{"compound": "Fe5TaTi4", "space_group": "P4/mmm", "method": "r2SCAN", "remark": "doubtful", "theoretical band gap [eV]": 0.00}
{"compound": "HfZr5Si3", "space_group": "Amm2", "method": "PET-MAD-S 1.6 (machine-learned potential)", "GH [GPa]": 61.68, "E_VRH [GPa]": 156.9, "highest Γ-point phonon frequency of the simulation cell [cm⁻¹]": 401.1, "energy relative to the composition-weighted average of Hf2Si and Zr2Si in their P-62m forms [meV per atom]": -15.37, "Poisson's ratio (Hill)": 0.272, "aggregate compressional wave velocity VP [km/s]": 5.411}
{"compound": "Al3CuAgPt", "space_group": "Pmm2", "system": "Mn incorporated on the Cu sublattice (MnCu), 1 in 4", "method": "r2SCAN", "a-axis length [Å]": 4.133, "b [Å]": 4.210, "lattice parameter c [Å]": 5.978, "average of the 8 shortest interatomic distances from the doping site [Å]": 2.631, "ΔV/V (per-atom volumes) [%]": 1.418}
{"compound": "BaZn2Ga5", "space_group": "Immm", "method": "r2SCAN", "volumetric mass density [g/cc]": 6.332, "mean nearest-neighbour (NN) spacing [Å]": 2.636, "a-axis length [Å]": 4.493, "b [Å]": 7.090, "lattice parameter c [Å]": 10.15, "mean interatomic distance between gallium and its 2 nearest neighbouring atoms [Å]": 2.554}
{"compound": "Sr2PAt", "space_group": "R-3m", "method": "r2SCAN", "elastic stiffness c44 [GPa]": 17.68, "Poisson's ratio (Hill)": 0.240, "aggregate compressional wave velocity VP [km/s]": 3.419, "polycrystalline transverse sound velocity [km/s]": 2.000, "Debye temperature from elastic wave velocities [K]": 199.8}
{"compound": "Ti3FeAl3Si2", "space_group": "P31m", "system": "Ga substituting for Si, 1 in 6", "method": "rMS-RPBEl", "remark": "doubtful: it includes the strain energy of another functional's geometry", "ΔE_sub [eV]": 0.13}
{"compound": "InNiRh2B", "space_group": "P4/mmm", "method": "PET-OMat-S (machine-learned potential)", "elastic stiffness c44 [GPa]": 53.12, "Poisson's ratio (Hill)": 0.313, "aggregate compressional wave velocity VP [km/s]": 5.417, "polycrystalline transverse sound velocity [km/s]": 2.827, "Debye temperature from elastic wave velocities [K]": 395.9}
{"compound": "IrSc6O12", "space_group": "R-3", "system": "neutral vacant O site (VO) (3-fold site), 38-atom cell", "method": "r2SCAN+rVV10", "total spin magnetic moment of the cell [μB]": 4, "max. atomic spin moment ms [μB]": 1.000}